Relaxed structures from a DFT study of Cd on Ge's site in Ge4Se3S (P-1)

They can include metastable forms and reference structures, such as a clean host or a free molecule. Learned potentials proposed many of the starting structures, and made any amorphous part.

A periodic cell (CdGe31S8Se24), relaxed in r2SCAN+rVV10:
64
Lattice="-11.7588 0.0165 -0.0215 3.5389 -2.9523 -10.8487 -3.7098 -11.5476 0.0072" pbc="T T T"
Ge -7 -7.562 -9.575
Cd -11.717 -13.522 -9.456
Ge -5.927 -13.429 -9.549
Ge -3.415 -10.601 -9.458
Ge -9.272 -10.52 -9.45
Ge -1.085 -7.699 -9.532
Ge -4.563 -4.765 -9.416
Ge 1.302 -4.842 -9.44
Se -2.593 -13.889 -9.326
Se 0.004 -10.873 -9.324
Se -8.467 -13.784 -9.189
Se -5.943 -10.909 -9.234
Se -3.579 -8.071 -9.23
Se -9.459 -7.994 -9.225
Se -1.201 -5.179 -9.214
Se -7.082 -5.02 -9.141
S -2.932 -10.983 -7.105
S -8.864 -10.897 -7.058
Se -6.523 -7.969 -7.072
S -4.086 -5.152 -7.056
S -9.997 -5.12 -7.057
Se -0.647 -8.035 -7.031
Se -1.739 -2.228 -7.049
Ge -12.292 -10.578 -6.852
Se -7.578 -2.234 -6.829
Ge 0.805 -1.856 -6.836
Ge -8.787 -13.312 -6.656
Ge -6.478 -10.512 -6.749
Ge -4.015 -7.575 -6.734
Ge -9.908 -7.536 -6.714
Ge -1.703 -4.766 -6.73
Ge -7.611 -4.759 -6.607
Ge -8.957 -1.166 -4.22
Ge -3.11 -1.148 -4.156
Ge -10.236 -9.724 -4.145
Ge -4.35 -9.734 -4.148
Ge -7.918 -6.92 -4.137
Ge -2.032 -6.931 -4.149
Ge -5.44 -3.954 -4.128
Ge -11.32 -3.94 -4.149
Se -10.168 -12.257 -3.815
Se -4.291 -12.278 -3.836
S -7.856 -9.338 -3.802
S -1.969 -9.348 -3.786
Se -11.276 -6.484 -3.85
Se -5.398 -6.492 -3.845
S -8.937 -3.581 -3.802
S -3.053 -3.559 -3.802
Se -4.885 -9.35 -1.665
Se -2.463 -6.445 -1.657
Se -9.405 -0.686 -1.689
Se -3.543 -0.683 -1.654
Se -10.778 -9.334 -1.643
Se -8.35 -6.445 -1.634
Se -5.971 -3.577 -1.64
Se -11.85 -3.542 -1.639
Ge -13.285 -9.705 -1.452
Ge -7.396 -9.699 -1.429
Ge -8.491 -3.908 -1.421
Ge -2.617 -3.912 -1.423
Ge -0.143 -1.037 -1.367
Ge -10.85 -6.804 -1.34
Ge -4.958 -6.827 -1.336
Ge -6.041 -1.05 -1.318

A periodic cell (CdGe31S8Se24, charge -2), relaxed in r2SCAN+rVV10:
64
Lattice="-11.7588 0.0165 -0.0215 3.5389 -2.9523 -10.8487 -3.7098 -11.5476 0.0072" pbc="T T T"
Cd -11.673 -13.458 -9.979
Ge -6.957 -7.627 -9.563
Ge -5.839 -13.503 -9.486
Ge -9.376 -10.492 -9.452
Ge -1.03 -7.726 -9.503
Ge -4.534 -4.778 -9.458
Ge -3.394 -10.648 -9.433
Ge 1.29 -4.718 -9.432
Se -8.386 -13.82 -9.196
Se -2.634 -13.796 -9.202
Se -5.922 -10.967 -9.229
Se -0.095 -10.766 -9.223
Se -3.532 -8.097 -9.243
Se -9.436 -7.963 -9.218
Se -1.196 -5.167 -9.201
Se -7.049 -5.12 -9.215
S -8.868 -10.911 -7.082
S -2.976 -10.942 -7.059
Se -6.492 -8.024 -7.055
S -4.08 -5.192 -7.079
S -9.979 -5.079 -7.057
Se -0.643 -7.967 -6.973
Se -7.638 -2.179 -7.043
Se -1.773 -2.236 -6.966
Ge -6.477 -10.566 -6.75
Ge -12.333 -10.533 -6.781
Ge -3.985 -7.607 -6.753
Ge -2.944 -13.373 -6.735
Ge -8.867 -13.33 -6.684
Ge -9.893 -7.481 -6.696
Ge -1.704 -4.788 -6.717
Ge -7.599 -4.66 -6.688
Ge -8.929 -1.229 -4.316
Ge -4.369 -9.768 -4.191
Ge -2.027 -7.023 -4.169
Ge -7.912 -6.894 -4.161
Ge -10.256 -9.71 -4.111
Ge -11.297 -4.027 -4.132
Ge -5.408 -3.893 -4.125
Ge -3.06 -1.119 -4.111
Se -10.153 -12.276 -3.853
Se -11.258 -6.596 -3.871
Se -5.395 -6.441 -3.859
S -2.014 -9.402 -3.793
S -7.858 -9.31 -3.835
S -8.891 -3.632 -3.846
S -3.028 -3.542 -3.766
Se -4.294 -12.249 -3.722
Se -4.952 -9.274 -1.712
Se -2.452 -6.491 -1.656
Se -11.762 -3.692 -1.672
Se -9.387 -0.721 -1.716
Se -10.708 -9.402 -1.633
Se -8.338 -6.443 -1.649
Se -5.961 -3.547 -1.647
Se -3.55 -0.63 -1.615
Ge -7.464 -9.636 -1.453
Ge -8.484 -3.904 -1.458
Ge -4.969 -6.783 -1.357
Ge -2.505 -3.965 -1.397
Ge -13.326 -9.805 -1.326
Ge -10.837 -6.865 -1.341
Ge -6.051 -1.011 -1.348
Ge -0.048 -0.999 -1.088

A periodic cell (CdGe31S8Se24, charge -1, atomic moments summing to 0.6 μB), relaxed in r2SCAN+rVV10:
64
Lattice="-11.7588 0.0165 -0.0215 3.5389 -2.9523 -10.8487 -3.7098 -11.5476 0.0072" pbc="T T T"
Cd -11.679 -13.496 -9.861
Ge -5.863 -13.484 -9.501
Ge -1.052 -7.714 -9.506
Ge -6.956 -7.612 -9.538
Ge -3.4 -10.631 -9.428
Ge -9.336 -10.5 -9.449
Ge -4.537 -4.782 -9.424
Ge 1.306 -4.778 -9.437
Se -2.6 -13.84 -9.272
Se -0.056 -10.812 -9.274
Se -8.396 -13.813 -9.186
Se -5.926 -10.952 -9.218
Se -3.55 -8.091 -9.226
Se -9.44 -7.971 -9.214
Se -1.19 -5.177 -9.207
Se -7.047 -5.102 -9.165
S -2.944 -10.974 -7.069
S -8.872 -10.901 -7.071
S -4.067 -5.179 -7.058
S -9.982 -5.094 -7.061
Se -6.506 -8.01 -7.038
Se -0.643 -8.002 -6.993
Se -7.619 -2.196 -7.029
Se -1.732 -2.245 -6.994
Ge -12.302 -10.566 -6.825
Ge 0.819 -1.858 -6.802
Ge -8.852 -13.321 -6.677
Ge -6.483 -10.55 -6.742
Ge -3.993 -7.595 -6.736
Ge -9.898 -7.505 -6.708
Ge -1.682 -4.788 -6.724
Ge -7.596 -4.686 -6.652
Ge -8.924 -1.207 -4.305
Ge -4.348 -9.749 -4.171
Ge -10.254 -9.715 -4.128
Ge -2.03 -6.975 -4.142
Ge -7.928 -6.902 -4.141
Ge -11.308 -3.973 -4.143
Ge -5.428 -3.922 -4.129
Ge -3.083 -1.137 -4.135
Se -10.147 -12.265 -3.851
Se -4.283 -12.264 -3.793
S -1.987 -9.375 -3.76
S -7.871 -9.321 -3.811
Se -11.271 -6.524 -3.841
Se -5.406 -6.464 -3.848
S -8.91 -3.613 -3.838
S -3.043 -3.552 -3.777
Se -4.932 -9.309 -1.693
Se -9.376 -0.72 -1.734
Se -10.761 -9.37 -1.627
Se -2.463 -6.458 -1.648
Se -8.353 -6.443 -1.634
Se -11.805 -3.591 -1.639
Se -5.967 -3.556 -1.644
Se -3.546 -0.655 -1.637
Ge -13.298 -9.779 -1.376
Ge -7.439 -9.668 -1.433
Ge -8.488 -3.901 -1.446
Ge -2.569 -3.927 -1.402
Ge -10.853 -6.835 -1.32
Ge -4.973 -6.801 -1.342
Ge -6.048 -1.024 -1.341
Ge -0.08 -1.027 -1.273

A periodic cell (CdGe31S8Se24), relaxed in r2SCAN+rVV10:
64
Lattice="-11.7588 0.0165 -0.0215 3.5389 -2.9523 -10.8487 -3.7098 -11.5476 0.0072" pbc="T T T"
Ge -11.775 -13.453 -9.659
Ge -5.898 -13.43 -9.523
Ge -9.264 -10.548 -9.524
Ge -6.943 -7.633 -9.526
Se -0.005 -10.96 -9.432
Ge -1.022 -7.693 -9.427
Ge -4.515 -4.804 -9.419
Ge 1.356 -4.794 -9.441
Ge -3.472 -10.628 -9.339
Se -9.437 -8.013 -9.25
Se -8.386 -13.812 -9.227
Se -2.517 -13.811 -9.237
Se -5.995 -10.901 -9.194
Se -3.531 -8.078 -9.183
Se -1.155 -5.162 -9.2
Se -7.03 -5.111 -9.182
S -8.943 -10.893 -7.117
S -4.07 -5.173 -7.051
S -9.937 -5.11 -7.08
Se -7.644 -2.086 -7.118
S -3.17 -11.022 -6.964
Se -6.516 -7.971 -7.016
Se -1.776 -2.25 -7.025
Cd -0.677 -10.554 -6.902
Se -0.553 -7.92 -6.911
Ge -8.843 -13.289 -6.745
Ge -6.545 -10.508 -6.702
Ge -3.997 -7.586 -6.706
Ge -9.817 -7.517 -6.732
Ge -1.693 -4.774 -6.711
Ge -7.588 -4.646 -6.7
Ge 0.721 -1.851 -6.718
Ge -4.352 -9.773 -4.176
Ge -1.998 -6.95 -4.195
Ge -10.245 -9.694 -4.103
Ge -7.9 -6.902 -4.144
Ge -5.439 -3.964 -4.13
Ge 0.432 -3.958 -4.123
Ge -3.133 -1.167 -4.144
Ge -9.021 -1.101 -4.117
Se -10.204 -12.255 -3.819
Se -4.325 -12.309 -3.823
S -1.963 -9.369 -3.814
S -7.869 -9.323 -3.801
Se -11.245 -6.485 -3.84
Se -5.386 -6.502 -3.835
S -3.055 -3.573 -3.792
S -8.937 -3.503 -3.824
Se -4.877 -9.378 -1.684
Se -2.441 -6.473 -1.682
Se -10.771 -9.327 -1.636
Se -8.334 -6.427 -1.637
Se -11.838 -3.578 -1.646
Se -5.964 -3.576 -1.638
Se -9.443 -0.668 -1.645
Se -3.553 -0.684 -1.639
Ge -13.3 -9.669 -1.459
Ge -7.391 -9.698 -1.42
Ge -2.597 -3.953 -1.415
Ge -8.479 -3.899 -1.439
Ge -4.934 -6.851 -1.319
Ge -10.837 -6.789 -1.334
Ge -6.048 -1.055 -1.325
Ge -0.187 -1.067 -1.317

A periodic cell (CdGe31S8Se24, charge +2), relaxed in r2SCAN+rVV10:
64
Lattice="-11.7588 0.0165 -0.0215 3.5389 -2.9523 -10.8487 -3.7098 -11.5476 0.0072" pbc="T T T"
Ge -11.798 -13.481 -9.716
Ge -9.345 -10.534 -9.666
Ge -7.091 -7.629 -9.659
Ge -5.737 -13.407 -9.47
Ge -1.273 -7.748 -9.541
Ge -4.454 -4.776 -9.483
Se -0.03 -11.014 -9.384
Ge 1.402 -4.857 -9.366
Se -8.257 -13.775 -9.279
Ge -3.424 -10.417 -9.335
Se -9.629 -8.001 -9.268
Se -3.812 -7.905 -9.309
Se -6.999 -5.11 -9.288
Se -2.487 -13.854 -9.015
Se -5.878 -10.904 -9.017
Se -1.097 -5.272 -9.038
S -8.954 -10.932 -7.199
Se -7.503 -2.192 -7.184
Se -6.774 -7.922 -7.081
S -4.128 -5.064 -7.072
Se -1.243 -8.514 -6.958
S -9.745 -5.226 -7.03
S -2.697 -10.269 -6.943
Se -1.709 -2.301 -6.946
Ge -8.729 -13.334 -6.822
Ge -4.124 -7.458 -6.755
Ge -7.388 -4.74 -6.765
Cd -11.774 -10.995 -6.69
Ge -9.444 -7.582 -6.723
Ge -6.629 -10.439 -6.571
Ge -1.771 -4.821 -6.583
Ge 0.721 -2.069 -6.463
Ge -11.219 -3.954 -4.242
Ge -3.107 -1.149 -4.154
Ge -12.622 -12.632 -4.093
Ge -10.293 -9.763 -4.092
Ge -4.392 -9.694 -4.137
Ge -7.951 -6.91 -4.109
Ge -2.13 -6.908 -4.105
Ge -5.466 -3.95 -4.123
Se -11.331 -6.481 -3.983
Se -4.27 -12.246 -3.918
Se -10.117 -12.296 -3.76
S -7.931 -9.332 -3.818
Se -5.45 -6.505 -3.816
S -3.062 -3.575 -3.82
S -8.878 -3.498 -3.844
S -2.031 -9.3 -3.714
Se -11.849 -3.562 -1.802
Se -10.804 -9.307 -1.663
Se -8.411 -6.431 -1.668
Se -9.417 -0.65 -1.674
Se -4.938 -9.378 -1.642
Se -2.511 -6.422 -1.621
Se -5.937 -3.594 -1.618
Se -3.484 -0.687 -1.622
Ge -10.924 -6.77 -1.453
Ge -2.62 -3.88 -1.459
Ge -13.313 -9.661 -1.394
Ge -7.444 -9.714 -1.414
Ge -8.473 -3.887 -1.441
Ge -0.169 -1.06 -1.41
Ge -5.004 -6.853 -1.282
Ge -5.971 -1.074 -1.274

A periodic cell (CdGe31S8Se24, charge -2), relaxed in r2SCAN+rVV10:
64
Lattice="-11.7588 0.0165 -0.0215 3.5389 -2.9523 -10.8487 -3.7098 -11.5476 0.0072" pbc="T T T"
Ge -5.921 -13.446 -9.563
Ge -11.79 -13.315 -9.582
Ge -6.956 -7.679 -9.53
Ge -1.034 -7.659 -9.476
Ge 1.375 -4.723 -9.451
Ge -9.38 -10.574 -9.441
Ge -3.462 -10.595 -9.39
Ge -4.516 -4.821 -9.446
Se -6.023 -10.922 -9.286
Se -1.144 -5.091 -9.263
Se -8.415 -13.837 -9.237
Se -2.517 -13.749 -9.208
Se -9.45 -8.025 -9.205
Se -3.551 -8.035 -9.238
Se -7.017 -5.153 -9.205
Se -0.086 -10.894 -9.099
S -8.86 -10.946 -7.055
S -4.035 -5.184 -7.074
S -9.941 -5.075 -7.081
Se -1.793 -2.216 -7.055
S -3.245 -10.885 -7.048
Se -6.481 -8.029 -7.035
Se -0.643 -7.798 -6.993
Se -7.611 -2.201 -7.004
Ge -6.428 -10.582 -6.773
Ge -1.651 -4.777 -6.753
Ge -8.782 -13.346 -6.718
Ge -3.033 -13.222 -6.71
Ge -3.964 -7.609 -6.748
Ge -9.928 -7.472 -6.71
Ge -7.565 -4.729 -6.687
Cd -12.406 -10.43 -6.269
Ge -12.497 -12.632 -4.604
Ge -10.244 -9.903 -4.349
Ge -11.216 -4.023 -4.18
Ge -6.864 -12.657 -4.111
Ge -4.528 -9.641 -4.051
Ge -7.869 -6.999 -4.115
Ge -2.106 -6.837 -4.074
Ge -5.428 -3.966 -4.114
Se -10.099 -12.348 -3.88
Se -4.368 -12.21 -3.84
S -7.688 -9.392 -3.806
Se -11.307 -6.543 -3.839
Se -5.365 -6.498 -3.778
S -8.87 -3.85 -3.849
S -3.052 -3.532 -3.781
S -2.128 -9.207 -3.743
Se -9.426 -0.623 -1.895
Se -10.802 -9.43 -1.781
Se -11.806 -3.546 -1.689
Se -8.32 -6.58 -1.607
Se -2.453 -6.379 -1.576
Se -5.976 -3.617 -1.641
Se -3.576 -0.673 -1.615
Se -4.898 -9.333 -1.537
Ge -8.517 -4.017 -1.529
Ge -13.306 -9.709 -1.439
Ge -7.45 -9.655 -1.447
Ge -2.567 -3.842 -1.413
Ge -0.085 -1.034 -1.378
Ge -10.828 -6.938 -1.348
Ge -6.076 -1.082 -1.328
Ge -4.943 -6.8 -1.229

A periodic cell (CdGe31S8Se24, charge -1, atomic moments summing to 0.5 μB), relaxed in r2SCAN+rVV10:
64
Lattice="-11.7588 0.0165 -0.0215 3.5389 -2.9523 -10.8487 -3.7098 -11.5476 0.0072" pbc="T T T"
Ge -11.774 -13.372 -9.604
Ge -5.896 -13.435 -9.551
Ge -9.344 -10.561 -9.498
Ge -6.947 -7.664 -9.542
Ge -1.023 -7.686 -9.452
Ge 1.357 -4.757 -9.452
Ge -3.428 -10.621 -9.358
Ge -4.513 -4.811 -9.447
Se -5.98 -10.909 -9.262
Se -8.389 -13.827 -9.238
Se -2.517 -13.777 -9.234
Se -0.061 -10.915 -9.216
Se -3.534 -8.063 -9.229
Se -9.445 -8.016 -9.242
Se -7.024 -5.14 -9.23
Se -1.155 -5.13 -9.244
S -8.878 -10.922 -7.108
S -4.052 -5.18 -7.076
S -9.933 -5.084 -7.095
Se -7.62 -2.178 -7.081
S -3.164 -10.951 -7.011
Se -6.494 -8.008 -7.041
Se -0.607 -7.86 -6.965
Se -1.78 -2.234 -7.048
Ge -6.474 -10.558 -6.766
Ge -3.976 -7.598 -6.752
Ge -8.819 -13.317 -6.744
Ge -2.998 -13.306 -6.726
Ge -9.89 -7.488 -6.741
Ge -1.67 -4.775 -6.747
Ge -7.559 -4.705 -6.735
Cd -12.331 -10.545 -6.484
Ge -12.671 -12.622 -4.217
Ge -10.277 -9.766 -4.197
Ge -4.398 -9.728 -4.156
Ge -7.901 -6.923 -4.173
Ge -2.032 -6.905 -4.171
Ge -11.303 -3.944 -4.179
Ge -3.127 -1.156 -4.155
Ge -5.432 -3.971 -4.138
Se -11.264 -6.485 -3.853
S -8.919 -3.553 -3.861
Se -10.179 -12.278 -3.82
Se -4.325 -12.273 -3.834
S -7.849 -9.343 -3.839
S -2.015 -9.307 -3.786
Se -5.39 -6.502 -3.816
S -3.049 -3.563 -3.791
Se -4.895 -9.363 -1.653
Se -10.794 -9.34 -1.685
Se -8.34 -6.445 -1.664
Se -2.446 -6.445 -1.651
Se -11.829 -3.561 -1.676
Se -5.968 -3.587 -1.654
Se -3.554 -0.668 -1.65
Se -9.438 -0.628 -1.7
Ge -7.427 -9.674 -1.465
Ge -8.494 -3.91 -1.487
Ge -13.309 -9.649 -1.428
Ge -2.587 -3.917 -1.413
Ge -10.838 -6.815 -1.345
Ge -4.935 -6.843 -1.281
Ge -6.042 -1.064 -1.312
Ge -0.162 -1.049 -1.333

A periodic cell (CdGe31S8Se24), relaxed in r2SCAN+rVV10:
64
Lattice="-11.7588 0.0165 -0.0215 3.5389 -2.9523 -10.8487 -3.7098 -11.5476 0.0072" pbc="T T T"
Ge -11.739 -13.435 -9.521
Ge -5.869 -13.427 -9.524
Ge -9.315 -10.556 -9.452
Ge -3.461 -10.546 -9.485
Ge -1.097 -7.672 -9.523
Ge -6.97 -7.645 -9.548
Ge -4.52 -4.779 -9.455
Ge 1.362 -4.823 -9.432
Se -8.363 -13.792 -9.202
Se -2.482 -13.825 -9.2
Se -5.971 -10.903 -9.236
Se -0.078 -10.92 -9.171
Se -9.47 -8.025 -9.235
Se -3.597 -8.019 -9.239
Se -7.041 -5.125 -9.211
Se -1.158 -5.149 -9.216
S -8.863 -10.901 -7.08
S -3.036 -10.911 -7.11
S -9.967 -5.149 -7.077
S -4.068 -5.14 -7.071
Se -6.531 -7.98 -7.037
Se -0.663 -8.022 -7
Se -7.591 -2.22 -7.026
Se -1.698 -2.219 -7.001
Ge -8.788 -13.31 -6.706
Ge -2.919 -13.319 -6.743
Ge -6.48 -10.519 -6.738
Ge -0.66 -10.542 -6.72
Ge -9.889 -7.563 -6.726
Ge -4.014 -7.553 -6.727
Ge -7.578 -4.764 -6.715
Ge -1.68 -4.776 -6.721
Ge -5.449 -3.933 -4.152
Ge -3.057 -1.161 -4.183
Ge -10.212 -9.692 -4.144
Ge -4.349 -9.742 -4.104
Ge -2.053 -6.962 -4.127
Ge -7.925 -6.907 -4.149
Ge 0.395 -4.022 -4.131
Cd -8.974 -1.176 -4.121
Se -10.078 -12.198 -3.943
Se -5.408 -6.48 -3.854
S -9.004 -3.725 -3.904
Se -4.215 -12.273 -3.783
S -7.839 -9.313 -3.807
Se -11.313 -6.526 -3.839
S -3.061 -3.569 -3.806
S -1.981 -9.368 -3.734
Se -6.012 -3.551 -1.685
Se -3.53 -0.68 -1.679
Se -10.768 -9.365 -1.64
Se -4.899 -9.334 -1.632
Se -8.357 -6.458 -1.643
Se -2.494 -6.441 -1.637
Se -11.862 -3.575 -1.648
Ge -8.549 -3.919 -1.525
Se -9.479 -0.616 -1.542
Ge -13.291 -9.66 -1.359
Ge -7.412 -9.694 -1.439
Ge -2.622 -3.905 -1.425
Ge -6.047 -1.015 -1.445
Ge -10.854 -6.843 -1.333
Ge -4.991 -6.801 -1.349
Ge -0.183 -1.062 -1.257

A periodic cell (CdGe31S8Se24, charge -2), relaxed in r2SCAN+rVV10:
64
Lattice="-11.7588 0.0165 -0.0215 3.5389 -2.9523 -10.8487 -3.7098 -11.5476 0.0072" pbc="T T T"
Ge -11.77 -13.411 -9.574
Ge -6.994 -7.719 -9.563
Ge -5.842 -13.488 -9.514
Ge -1.059 -7.589 -9.473
Ge -4.556 -4.816 -9.526
Ge -9.379 -10.59 -9.426
Ge -3.391 -10.575 -9.415
Ge 1.329 -4.687 -9.45
Se -8.381 -13.832 -9.312
Se -5.914 -10.927 -9.267
Se -7.068 -5.196 -9.279
Se -9.485 -8.054 -9.228
Se -3.565 -8.024 -9.243
Se -1.196 -5.043 -9.238
Se -2.482 -13.744 -9.107
Se -0.086 -10.949 -9.044
S -8.802 -10.994 -7.083
Se -6.524 -8.034 -7.065
S -4.126 -5.155 -7.122
S -9.953 -5.098 -7.1
Se -7.52 -2.302 -7.118
S -3.053 -10.841 -6.988
Se -0.669 -7.827 -7.002
Se -1.882 -2.181 -7.029
Ge -6.436 -10.585 -6.783
Ge -4.026 -7.555 -6.759
Ge -7.545 -4.792 -6.787
Ge -4.964 -1.884 -6.81
Ge -9.944 -7.49 -6.724
Ge -1.754 -4.702 -6.744
Ge -2.908 -13.167 -6.423
Ge -0.756 -10.566 -6.405
Cd -12.711 -12.642 -4.474
Ge -10.129 -9.781 -4.155
Ge -4.364 -9.728 -4.182
Ge -2.032 -6.936 -4.201
Ge -11.256 -4.014 -4.191
Ge -6.89 -12.658 -4.136
Ge -7.931 -6.915 -4.112
Ge -5.502 -3.91 -4.124
Se -10.025 -12.26 -3.86
Se -4.321 -12.263 -3.868
S -1.965 -9.344 -3.861
Se -11.288 -6.541 -3.855
S -8.921 -3.749 -3.868
S -7.778 -9.334 -3.766
Se -5.425 -6.464 -3.833
S -3.111 -3.527 -3.814
Se -10.75 -9.383 -1.676
Se -4.829 -9.34 -1.663
Se -2.472 -6.433 -1.667
Se -11.857 -3.563 -1.705
Se -9.447 -0.648 -1.705
Se -8.348 -6.485 -1.607
Se -6.01 -3.567 -1.646
Se -3.5 -0.677 -1.614
Ge -8.551 -3.921 -1.528
Ge -2.613 -3.898 -1.45
Ge -13.28 -9.721 -1.444
Ge -7.343 -9.699 -1.38
Ge -6.039 -1.019 -1.38
Ge -10.844 -6.871 -1.335
Ge -4.947 -6.818 -1.333
Ge -0.131 -1.042 -1.338

A periodic cell (CdGe31S8Se24, charge -1, atomic moments summing to 0.5 μB), relaxed in r2SCAN+rVV10:
64
Lattice="-11.7588 0.0165 -0.0215 3.5389 -2.9523 -10.8487 -3.7098 -11.5476 0.0072" pbc="T T T"
Ge -11.736 -13.434 -9.568
Ge -6.982 -7.674 -9.565
Ge -5.847 -13.455 -9.514
Ge -3.449 -10.553 -9.475
Ge -1.085 -7.65 -9.505
Ge -4.521 -4.797 -9.488
Ge -9.346 -10.574 -9.446
Ge 1.365 -4.783 -9.443
Se -8.358 -13.811 -9.249
Se -2.467 -13.802 -9.181
Se -5.96 -10.917 -9.246
Se -9.479 -8.042 -9.23
Se -3.592 -8.017 -9.241
Se -7.038 -5.151 -9.246
Se -1.157 -5.119 -9.214
Se -0.086 -10.942 -9.138
S -8.848 -10.941 -7.082
S -3.038 -10.895 -7.084
Se -6.534 -8.003 -7.057
S -9.95 -5.136 -7.087
S -4.08 -5.144 -7.092
Se -7.543 -2.265 -7.077
Se -0.673 -7.972 -6.996
Se -1.743 -2.198 -7.003
Ge -6.469 -10.543 -6.752
Ge -8.733 -13.36 -6.746
Ge -2.9 -13.275 -6.654
Ge -4.022 -7.557 -6.738
Ge -9.91 -7.544 -6.721
Ge -7.549 -4.787 -6.743
Ge -1.702 -4.748 -6.72
Ge -0.692 -10.564 -6.623
Cd -12.71 -12.667 -4.423
Ge -11.298 -4.007 -4.17
Ge -6.832 -12.66 -4.135
Ge -10.178 -9.747 -4.147
Ge -4.37 -9.725 -4.125
Ge -7.932 -6.906 -4.122
Ge -2.063 -6.929 -4.136
Ge -5.467 -3.911 -4.13
Se -10.049 -12.234 -3.894
S -8.952 -3.73 -3.886
Se -4.291 -12.254 -3.816
S -7.815 -9.319 -3.785
S -1.994 -9.325 -3.783
Se -11.309 -6.534 -3.847
Se -5.418 -6.464 -3.845
S -3.08 -3.536 -3.803
Se -10.757 -9.374 -1.659
Se -11.845 -3.564 -1.676
Se -6.001 -3.557 -1.657
Se -9.45 -0.64 -1.696
Se -4.875 -9.323 -1.634
Se -8.358 -6.462 -1.622
Se -2.491 -6.426 -1.632
Se -3.522 -0.672 -1.629
Ge -8.544 -3.9 -1.536
Ge -13.282 -9.711 -1.408
Ge -7.389 -9.687 -1.408
Ge -2.606 -3.888 -1.435
Ge -6.052 -1.014 -1.412
Ge -10.855 -6.855 -1.339
Ge -4.984 -6.796 -1.342
Ge -0.134 -1.044 -1.309

A periodic cell (CdGe31S8Se24), relaxed in r2SCAN+rVV10 with forces of up to 0.13 eV/Å left:
64
Lattice="-11.7588 0.0165 -0.0215 3.5389 -2.9523 -10.8487 -3.7098 -11.5476 0.0072" pbc="T T T"
Ge -11.741 -13.455 -9.499
Ge -5.893 -13.441 -9.531
Ge -9.313 -10.566 -9.456
Ge -3.45 -10.567 -9.479
Ge -1.096 -7.688 -9.535
Ge -6.976 -7.646 -9.549
Ge -4.545 -4.786 -9.45
Ge 1.352 -4.837 -9.441
Se -8.386 -13.798 -9.187
Se -2.492 -13.84 -9.223
Se -5.965 -10.918 -9.232
Se -0.072 -10.934 -9.191
Se -9.471 -8.031 -9.238
Se -3.594 -8.039 -9.245
Se -1.171 -5.164 -9.234
Se -7.063 -5.131 -9.184
S -8.866 -10.908 -7.079
S -3.017 -10.944 -7.106
S -9.982 -5.156 -7.081
S -4.07 -5.159 -7.068
Se -6.537 -7.995 -7.036
Se -0.669 -8.033 -7.013
Se -7.613 -2.212 -7.001
Se -1.704 -2.234 -7.015
Ge -2.907 -13.362 -6.753
Ge -8.799 -13.314 -6.692
Ge -0.634 -10.562 -6.733
Ge -6.482 -10.529 -6.738
Ge -9.903 -7.571 -6.733
Ge -4.02 -7.573 -6.735
Ge -7.602 -4.759 -6.689
Ge -1.683 -4.79 -6.735
Ge -7.915 -6.931 -4.156
Ge -5.433 -3.965 -4.169
Ge -3.009 -1.206 -4.215
Ge -4.318 -9.782 -4.121
Ge -10.203 -9.704 -4.138
Ge -2.04 -6.997 -4.139
Ge 0.392 -4.043 -4.123
Cd -8.944 -1.207 -3.982
Se -10.07 -12.211 -3.938
Se -5.398 -6.509 -3.865
S -9.004 -3.745 -3.894
Se -4.165 -12.311 -3.788
S -7.828 -9.333 -3.813
Se -11.308 -6.551 -3.83
S -3.042 -3.607 -3.819
S -1.952 -9.408 -3.735
Se -4.884 -9.365 -1.652
Se -5.997 -3.579 -1.697
Se -3.499 -0.717 -1.702
Se -10.768 -9.38 -1.633
Se -8.339 -6.486 -1.643
Se -2.488 -6.47 -1.647
Se -11.858 -3.591 -1.636
Ge -8.535 -3.958 -1.515
Se -9.484 -0.619 -1.451
Ge -13.294 -9.651 -1.351
Ge -7.392 -9.731 -1.445
Ge -4.982 -6.832 -1.358
Ge -2.619 -3.933 -1.431
Ge -6.007 -1.047 -1.435
Ge -10.836 -6.862 -1.319
Ge -0.199 -1.078 -1.247

A periodic cell (CdGe31S8Se24), relaxed in r2SCAN+rVV10 with forces of up to 0.10 eV/Å left:
64
Lattice="-11.7588 0.0165 -0.0215 3.5389 -2.9523 -10.8487 -3.7098 -11.5476 0.0072" pbc="T T T"
Ge -1.109 -7.676 -9.553
Ge -6.983 -7.633 -9.554
Ge -11.746 -13.43 -9.506
Ge -5.887 -13.421 -9.531
Ge -9.336 -10.551 -9.455
Ge -3.473 -10.556 -9.488
Ge -4.555 -4.771 -9.46
Ge 1.338 -4.819 -9.441
Se -3.607 -8.03 -9.253
Se -8.373 -13.787 -9.168
Se -2.491 -13.819 -9.21
Se -5.987 -10.901 -9.236
Se -0.103 -10.913 -9.194
Se -9.481 -8.016 -9.236
Se -1.187 -5.152 -9.242
Se -7.073 -5.117 -9.193
S -8.871 -10.883 -7.082
S -3.032 -10.903 -7.114
S -9.99 -5.133 -7.085
S -4.077 -5.142 -7.077
Se -6.55 -7.983 -7.047
Se -0.685 -8.02 -7.026
Se -7.625 -2.196 -7.004
Se -1.708 -2.227 -7.012
Ge -2.925 -13.318 -6.76
Ge -8.817 -13.284 -6.676
Ge -6.484 -10.511 -6.739
Ge -0.655 -10.542 -6.744
Ge -4.032 -7.554 -6.745
Ge -9.917 -7.55 -6.73
Ge -1.689 -4.786 -6.74
Ge -7.602 -4.742 -6.69
Ge -2.05 -6.989 -4.151
Ge -7.947 -6.912 -4.165
Ge -5.474 -3.949 -4.186
Ge -3.041 -1.206 -4.245
Ge -4.343 -9.758 -4.134
Ge -10.254 -9.684 -4.146
Ge 0.376 -4.014 -4.136
Cd -9.094 -1.115 -4.093
Se -10.154 -12.182 -3.959
Se -11.321 -6.524 -3.85
Se -5.424 -6.488 -3.872
S -9.033 -3.69 -3.902
Se -4.171 -12.287 -3.803
S -1.976 -9.41 -3.751
S -7.868 -9.312 -3.838
S -3.075 -3.592 -3.834
Se -4.905 -9.357 -1.658
Se -2.509 -6.455 -1.661
Se -8.378 -6.449 -1.661
Se -6.029 -3.549 -1.725
Se -3.54 -0.694 -1.739
Se -10.784 -9.348 -1.633
Se -11.875 -3.578 -1.646
Ge -7.425 -9.715 -1.483
Ge -8.558 -3.911 -1.539
Ge -6.057 -1.017 -1.481
Se -9.486 -0.609 -1.469
Ge -13.307 -9.645 -1.355
Ge -5.003 -6.82 -1.369
Ge -2.64 -3.918 -1.447
Ge -10.873 -6.828 -1.336
Ge -0.193 -1.064 -1.244
